Task: estimate the r2SCAN meta-GGA result for the complex formed by a Lu atom occupying a Hf lattice site and an O monovacancy in monoclinic hafnium oxide (P2<sub>1</sub>/c, no. 14) (O site with Hf coordination number 3 and average bond distance 2.08 Å, supercell moment 0 μB for charge +1, 1 μB for charge 0, metastable atomic arrangement for charge 0) (remark: the host also self-traps holes; such energies were too low in their lab check).
Answer: vertical emission energy if radiative (hole capture at charge 0) 1.93 eV and vertical photoionization energy (hole release from charge +1) 4.39 eV